Calculations on MnI2·2H2O (space group C2/m, monoclinic) with r2SCAN+U+rVV10 yield an average Bader volume of Mn of 12.2 Å³, an average Bader volume of O of 19.2 Å³, an average Bader volume of H of 2.5 Å³ and an average Bader volume of I of 48.0 Å³. With r2SCAN+U+rVV10, we obtain for Mo2MnCl10 (space group P-1, triclinic) a V/N of 25 Å³/atom.